First-principles data

* Be₃La₂As₂P₂ (space group #38): PET-MAD-S 1.6 (machine-learned potential) (remark: doubtful: the cell and its end members may not have kept one structure) ΔE_mix vs. P6̄m2 Be₃La₂P₄ and P6̄m2 Be₃La₂As₄ -3.989 meV/atom